According to ωB97M-V//PBE0-D3(BJ), the gas-phase reaction Zr(OMe)3(SH) → Zr(OMe)3 + SH (remark: not checked against measurements) has a bond strength as the dissociation enthalpy at T = 298 K of 381.0 kJ mol⁻¹, a Gibbs energy change on reaction at 298 K and 1 bar of 335 kJ mol⁻¹, a Gibbs energy change on reaction at 500 K and 1 bar of 302 kJ mol⁻¹ and a Gibbs energy change on reaction at 700 K and 1 bar of 268 kJ mol⁻¹.

At the PBE0-D3(BJ) level, the gas-phase reaction PEt3 → PEt2 + Et shows a bond strength as the dissociation enthalpy at T = 298 K of 285.0 kJ mol⁻¹ and a ΔS(298 K, 1 bar) for the reaction of 199 J/(mol K).

According to PBE0-D3(BJ), the gas-phase reaction ZrFCl3 → ZrCl3 + F (remark: not checked against measurements) has a bond strength as the dissociation enthalpy at T = 298 K of 619.1 kJ mol⁻¹ and a ΔS(298 K, 1 bar) for the reaction of 135 J/(mol K).

According to ωB97M(2)//PBE0-D3(BJ), the gas-phase reaction SiH3(NCO) → SiH3 + NCO (remark: not checked against measurements) has a bond strength as the dissociation enthalpy at T = 298 K of 488.5 kJ mol⁻¹.

According to ωB97M-V//PBE0-D3(BJ), the gas-phase reaction Zr(nPr)4 → Zr(nPr)3 + nPr (remark: not checked against measurements) has a bond strength as the dissociation enthalpy at T = 298 K of 298.1 kJ mol⁻¹, a Gibbs energy change on reaction at 298 K and 1 bar of 240 kJ mol⁻¹, a Gibbs energy change on reaction at 500 K and 1 bar of 198 kJ mol⁻¹ and a Gibbs energy change on reaction at 700 K and 1 bar of 157 kJ mol⁻¹.

According to ωB97M(2)//PBE0-D3(BJ), the gas-phase reaction Ti(NMe2)4(CO) → Ti(NMe2)4 + CO (remark: not checked against measurements; a ligand is only loosely held) has a bond strength as the dissociation enthalpy at T = 298 K of 8.0 kJ mol⁻¹.

According to CCSD(T)//PBE0-D3(BJ), the gas-phase reaction SiMe3(GeH3) → SiMe3 + GeH3 has a bond strength as the dissociation enthalpy at T = 298 K of 318.0 kJ mol⁻¹.

According to ωB97M(2)//PBE0-D3(BJ), the gas-phase reaction Ni(dmae)2 → Ni(dmae) + dmae (dmae: 2-dimethylaminoethoxo) (remark: not checked against measurements; a ground state's spin is unsure) has a bond strength as the dissociation enthalpy at T = 298 K of 469.2 kJ mol⁻¹.

According to ωB97M-V//PBE0-D3(BJ), the gas-phase reaction Ge(NCO)4 → Ge(NCO)3 + NCO (remark: not checked against measurements) has a bond strength as the dissociation enthalpy at T = 298 K of 397.0 kJ mol⁻¹, a Gibbs energy change on reaction at 298 K and 1 bar of 343 kJ mol⁻¹, a Gibbs energy change on reaction at 500 K and 1 bar of 303 kJ mol⁻¹ and a Gibbs energy change on reaction at 700 K and 1 bar of 264 kJ mol⁻¹.

At the r2SCAN-D4//PBE0-D3(BJ) level, the gas-phase reaction SnF4(OH2) → SnF4 + H2O (remark: not checked against measurements) shows a bond strength as the dissociation enthalpy at T = 298 K of 75.6 kJ mol⁻¹.

At the ωB97M(2)//PBE0-D3(BJ) level, the gas-phase reaction SiHMe3 → SiHMe2 + Me shows a bond strength as the dissociation enthalpy at T = 298 K of 388.8 kJ mol⁻¹.

At the CCSD(T)//PBE0-D3(BJ) level, the gas-phase reaction ZrCl4(NH2Me) → ZrCl4 + MeNH2 (remark: not checked against measurements) shows a bond strength as the dissociation enthalpy at T = 298 K of 107.5 kJ mol⁻¹.

At the CCSD(T)//PBE0-D3(BJ) level, the gas-phase reaction SnCl3Br → SnCl2Br + Cl shows a bond strength as the dissociation enthalpy at T = 298 K of 343.3 kJ mol⁻¹.

According to PBE0-D3(BJ), the gas-phase reaction Ti(SiCl3)(NMe2)3 → Ti(NMe2)3 + SiCl3 (remark: not checked against measurements) has a bond strength as the dissociation enthalpy at T = 298 K of 280.4 kJ mol⁻¹ and a ΔS(298 K, 1 bar) for the reaction of 193 J/(mol K).

At the ωB97M-V//PBE0-D3(BJ) level, the gas-phase reaction ReCp(CO)2(PMe3) → ReCp(CO)(PMe3) + CO (remark: not checked against measurements; a ground state's spin is unsure) shows a bond strength as the dissociation enthalpy at T = 298 K of 297.7 kJ mol⁻¹, a Gibbs energy change on reaction at 298 K and 1 bar of 248 kJ mol⁻¹, a Gibbs energy change on reaction at 500 K and 1 bar of 213 kJ mol⁻¹ and a Gibbs energy change on reaction at 700 K and 1 bar of 179 kJ mol⁻¹.

According to r2SCAN-D4//PBE0-D3(BJ), the gas-phase reaction Pt(iPr-amd)2 → Pt(iPr-amd) + iPr-amd (iPr-amd: N,N'-diisopropylacetamidinato) (remark: not checked against measurements) has a bond strength as the dissociation enthalpy at T = 298 K of 428.7 kJ mol⁻¹.

According to ωB97M-V//PBE0-D3(BJ), the gas-phase reaction Ti(NEtMe)(OMe)3 → Ti(NEtMe)(OMe)2 + OMe (remark: not checked against measurements; unsure, as CCSD(T) disagrees) has a bond strength as the dissociation enthalpy at T = 298 K of 378.5 kJ mol⁻¹, a Gibbs energy change on reaction at 298 K and 1 bar of 331 kJ mol⁻¹, a Gibbs energy change on reaction at 500 K and 1 bar of 295 kJ mol⁻¹ and a Gibbs energy change on reaction at 700 K and 1 bar of 259 kJ mol⁻¹.

At the PBE0-D3(BJ) level, the gas-phase reaction GaEt3(NHMe2) → GaEt3 + HNMe2 (remark: this method missed its lab check) shows a bond strength as the dissociation enthalpy at T = 298 K of 82.2 kJ mol⁻¹ and a ΔS(298 K, 1 bar) for the reaction of 172 J/(mol K).

According to r2SCAN-D4//PBE0-D3(BJ), the gas-phase reaction HfH → Hf + H (remark: not checked against measurements; spin-orbit coupling is treated only roughly) has a bond strength as the dissociation enthalpy at T = 298 K of 250.5 kJ mol⁻¹.

At the ωB97M(2)//PBE0-D3(BJ) level, the gas-phase reaction P(SiH3)3 → P(SiH3)2 + SiH3 shows a bond strength as the dissociation enthalpy at T = 298 K of 314.1 kJ mol⁻¹.

According to PBE0-D3(BJ), the gas-phase reaction Zr(NH2)(NMe2)3 → Zr(NH2)(NMe2)2 + NMe2 (remark: not checked against measurements) has a bond strength as the dissociation enthalpy at T = 298 K of 345.4 kJ mol⁻¹ and a ΔS(298 K, 1 bar) for the reaction of 175 J/(mol K).

At the r2SCAN-D4//PBE0-D3(BJ) level, the gas-phase reaction Zr(NMe2)4(OH2) → Zr(NMe2)4 + H2O (remark: not checked against measurements) shows a bond strength as the dissociation enthalpy at T = 298 K of 30.7 kJ mol⁻¹.

According to r2SCAN-D4//PBE0-D3(BJ), the gas-phase reaction Sc(OiPr)3 → Sc(OiPr)2 + OiPr (remark: not checked against measurements) has a bond strength as the dissociation enthalpy at T = 298 K of 456.9 kJ mol⁻¹.

According to ωB97M-V//PBE0-D3(BJ), the gas-phase reaction SiH2Cl2 → SiH2Cl + Cl has a bond strength as the dissociation enthalpy at T = 298 K of 467.4 kJ mol⁻¹, a Gibbs energy change on reaction at 298 K and 1 bar of 426 kJ mol⁻¹, a Gibbs energy change on reaction at 500 K and 1 bar of 397 kJ mol⁻¹ and a Gibbs energy change on reaction at 700 K and 1 bar of 368 kJ mol⁻¹.